First-principles data

According to rev-vdW-DF2, an ordered monolayer of the amine C4H11N (R-NH2 → RNH2*, R = butyl) on adsorbate-free Cu(111) surface (3.64 × 10¹⁴ molecules/cm², 1 per cell) (remark: this kind of calculation missed its lab check) has a z_max(molecules) − z_max(uncoated surface), excluding H atoms of 5.0 Å.